Simulation summary

r2SCAN run on polar Pca2₁ ZrO2 with cation-site Nb and anion-site N fractions of 12.5% and 6.25% respectively, stress-free, one quasi-random Zr28Nb4O60N4 cell (remark: not checked against measurements) finished: one third of the trace of the optical dielectric tensor = 5.47
PBEsol + dilute-defect thermodynamics with r²SCAN vibrations run on niobium disilicide in No. 180, Nb on the Si site (remark: not checked against measurements) finished: log10 of the equilibrium defect concentration per lattice site at 400 °C in the stoichiometric crystal = -23.3, log10 ceq (per lattice site) at 400 °C, Nb-rich by 0.2 at.% = -2.7, log10 ceq (per lattice site) at 400 °C, Si-rich by 0.2 at.% = -43.1